DFT results

r2SCAN run on amorphous indium gallium zinc oxide with an atomic ratio of In:Ga:Zn = 2:1:1, O atom (bonded to 1 In, 1 Ga and 2 Zn; 3.35 Å from the defect) at an O vacancy holding two H (charge +2; as one H on metal and a hydroxyl; the missing O was bonded to 1 In, 1 Ga and 1 Zn; nearest metals Ga at 1.8 Å, Zn at 2.1 Å, In at 2.1 Å, Ga at 3.0 Å and Zn at 3.6 Å) (remark: not checked against measurements; a learned potential made the glass; includes a lasting rearrangement of the glass; without the cell's charged background, about 0.2 eV higher per unit of positive charge; with the core hole its sign may differ) finished: initial-state O 1s core-level binding energy shift relative to the O average in the defect-free film = -0.28 eV, initial-state O 1s core-level binding energy shift relative to the same atom in the defect-free structure = 0.06 eV